First-principles data

[DFT (r2SCAN)] ordered In0.125Ga0.875As in No. 6, neutral H_i defect, 32-atom supercell: maximum change in position of a host atom = 0.417 Å